Simulation summary

crystal; system; method; electronic energy of the quartet relative to the doublet [eV]
gaseous Mo(NtBu)F2⁻; doublet, anion of: (tert-butylimido)difluoromolybdenum; r2SCAN-D4//ωB97X-D3(BJ); 0.26